Calculated properties

DFT (LDA) run on SnSi3 (space group P-4m2), neutral Sn interstitial, 32-atom cell, Si-rich finished: formation energy = 3.12 eV
DFT-HSE06 run on tetragonal Rh8Nb(110) (space group I4/mmm), thickness t = 11.4 Å finished: work function φ = 4.74 eV